## B19 MoIr (space group Pmma), +1% uniaxial strain along [010]
PBEsol results
density of states within about 0.2 eV of the Fermi energy: 0.676 states/eV per atom
average v_F: 5.696 10⁵ m/s
strain energy: 2.607 meV/atom
uniaxial tensile stress (negative in compression): 5.581 GPa

## MoRu (space group P-6m2)
PBE results
density of states within about 0.2 eV of the Fermi energy: 0.915 states/eV per atom
average v_F: 5.012 10⁵ m/s

## MnP-type NiSi (space group Pnma), -0.5% uniaxial strain along [010]
PBE results
density of states within about 0.2 eV of the Fermi energy: 0.249 states/eV per atom

## Cu2NF (space group P-4m2), +3% biaxial strain in the (001) plane
PBE results
density of states within about 0.2 eV of the Fermi energy: 0.363 states/eV per atom
average v_F: 3.324 10⁵ m/s
average in-plane stress (tensile positive): 4.021 GPa

## Ti2TaNbRu4 (space group P4/mmm), +1.6% biaxial strain in the (001) plane
PBE results
remark: doubtful
density of states within about 0.2 eV of the Fermi energy: 0.829 states/eV per atom
strain energy: 7.495 meV/atom

## TiMo (space group R-3m)
TPSS results
density of states within about 0.2 eV of the Fermi energy: 1.215 states/eV per atom

## ZrTi2VSi4 (space group Pmmm), at 20 GPa
LDA results
density of states within about 0.2 eV of the Fermi energy: 0.568 states/eV per atom

## WRe (space group Cmmm)
LDA results
density of states within about 0.2 eV of the Fermi energy: 0.867 states/eV per atom
average v_F: 6.781 10⁵ m/s